Simulation summary

formula & symmetry & case & measured & method & remark & result \\
\hline
Al4Sb3Bi & P-4m2 & on the lattice of Ga4Sb3Bi & - & PBE0 & - & calculated band gap 2.14 eV \\
GaB4P5 & Cm & - & - & HSE06@PBE & - & calculated smallest direct gap 1.309 eV \\
PdCu7 & Pmm2 & - & - & PET-OMAD-S (machine-learned potential) & - & volume 11.8 Å³ per atom \\
GeTiCSn & Pmm2 & - & - & LAK & doubtful: it includes the strain energy of another functional's geometry & formation energy 0.45 eV per atom \\
HfZr3 & Pmmm & - & - & TPSS & - & density of states within about 0.2 eV of the Fermi level 1.508 states/eV per atom; mean Fermi velocity 3.690 10⁵ m/s \\
ZnAl2 & P-3m1 & -3% biaxial strain in the (0001) plane, other dimensions held & - & GGA-PBE & - & density of states within about 0.2 eV of the Fermi level 0.349 states/eV per atom; mean Fermi velocity 12.54 10⁵ m/s; energy relative to the unstrained cell 21.78 meV/atom; mean in-plane stress, positive in tension -7.245 GPa \\
NaAgS & Pnma & - & - & GGA-PBE & - & longest distance from Na to its first shell of neighbours 3.504 Å \\
Ca2CuO2Br2 & - & freestanding sheet, +0.8% biaxial strain in its plane & - & r2SCAN meta-GGA & without LO-TO splitting & highest zone-center phonon 595 cm⁻¹ \\
PbBVO5 & P31 & - & - & PBE+U & - & volume 13.7 Å³ per atom \\
Bi2TaNbO8 & Pm & +3% uniaxial strain along [100] & - & GGA-PBEsol & - & energy relative to the unstrained cell 1.613 meV/atom; uniaxial stress, positive in tension 1.501 GPa \\
HfVN2 & P-6m2 & on the lattice of HfTaN2 & - & r2SCAN meta-GGA & - & density of states within about 0.2 eV of the Fermi level 0.474 states/eV per atom; mean Fermi velocity 2.929 10⁵ m/s \\
rock-salt lithium bromide & Fm-3m & - & melting point 547 °C (cubic) & r2SCAN meta-GGA & - & melting point 700.2 K \\